compound, system, functional, "energy of the optimised, rearranged cation relative to the vertically ionised molecule [eV]", anion energy change on optimisation from the neutral molecule's geometry [eV]
gaseous ZrH2F2, name: difluorodihydridozirconium, ωB97M-V//ωB97X-D3(BJ), -2.83, -0.26